Computed values

Formula, Symmetry, Case, Theory, Result
BaSrZrMnO6, F-43m, spins up-up-down, LDA, net magnetization 0.10 Bohr magnetons per atom
Ag8Zr, I4/mmm, -, HSE12, average volume per atom 18.2 A^3/atom